First-principles data

InGaP2 (space group No. 6), neutral gallium-on-indium antisite (site 1 of 3), relative to the pure elements, supercell of 24 atoms; TPSS (remark: doubtful: it includes the strain energy of another functional's geometry); defect formation energy: -0.5 eV
YTi2Ga4 (space group No. 139), silicon substitutional on gallium, site fraction 1/16; DFT (r2SCAN); density of states within about 0.4 eV of the Fermi level: 0.705 states/eV per atom
Ca8Bi3SbO2 (space group No. 38); DFT (LDA); volume: 25 Å³/atom
Na3BN2 (space group No. 14), neutral sodium vacancy defect (11-fold site), 24-atom simulation cell; DFT (PBE); largest spin moment on one atom: 0.106 μB
fcc Ni, (111) face, 4.1 Å thin film; EAM (force field); surface energy: 1.4 J/m2; vs expt.: Ni (Fm-3m): mean surface energy 1.86 J/m²
HfZr (space group No. 187), neutral zirconium vacancy defect, supercell size: 36 atoms, chemical potential limit: Zr-rich; DFT (PBEsol); defect formation energy: 2.2 eV
ZrAsP (space group No. 26); DFT (PBE) (remark: doubtful: it includes the strain energy of another functional's geometry); energy of mixing from ZrAs2 and ZrP2 in the Pnma structure: 27.07 meV/atom
LaYO3 (space group No. 156), (11-20) face, 3.8 Å thin film; HSE06@PBE; theoretical band gap: 4.3 eV